Q: What does r2SCAN give for ZrTiSi (zirconium titanium silicide) (P-62m)?
A: The energy of formation is -0.84 eV per atom.